We ran PET-OMAD-S (machine-learned potential) on tetragonal AlW in #129 and found that its shear modulus (Hill average) is 80.88 GPa, its Young's modulus (Hill average) is 211.6 GPa, its elastic constant C11 is 244.3 GPa, its elastic constant C12 is 180.0 GPa, its elastic constant C13 is 142.3 GPa and its elastic constant C33 is 242.2 GPa.
When orthorhombic K2Rb2SeS in #31 (+1% biaxial strain in the (010) plane) is calculated with r²SCAN, the volume is 35 Å³/atom.
When tetragonal CdScY in #107 is calculated with r²SCAN, the resistivity times mean free path, ρλ (in the basal plane) is 13.11 10⁻¹⁶ Ω m² and the resistivity times mean free path, ρλ (along c) is 18.87 10⁻¹⁶ Ω m².
When tetragonal HgZn2YMg in #119 is calculated with HSE06, the volume is 21 Å³/atom.
We ran PBEsol on monoclinic Ge6S2Se3Te in #12 and found that its density is 5.516 g/cm³, its mean distance to the nearest neighbour is 2.666 Å, its lattice constant a is 17.15 Å, its lattice constant b is 3.918 Å, its lattice constant c is 7.948 Å and its β of the conventional cell is 103.0 °.
When KAg3ZrSe4 in P-43m is calculated with PBEsol, the volume is 29 Å³/atom.
When GeSi7C2 in R3m is calculated with PET-MAD-S 1.6 (machine-learned potential), the lowest optical phonon at the zone centre (negative if imaginary) is 82.71 cm⁻¹.
When Ti3TaAl4 in C2 is calculated with r²SCAN, the volume is 16 Å³/atom.
When cubic gallium vanadate in #216 (on the lattice of AlVO4) is calculated with PBEsol (remark: without LO-TO splitting), the highest zone-center phonon frequency is 1106 cm-1.
When orthorhombic Ga3In2P2As3 in #44 (-1% biaxial strain in the (001) plane) is calculated with r²SCAN, the energy relative to the unstrained cell is 1.677 meV/atom and the mean in-plane stress, positive in tension is -1.139 GPa.
When tetragonal GaHg3Sr in #107 (-0.75% uniaxial strain along [100]) is calculated with HSEsol, the calculated band gap is 0.0 eV.
We ran PET-OMAD-S (machine-learned potential) on orthorhombic Zr3B4 in #71 and found that its bulk modulus is 183 GPa.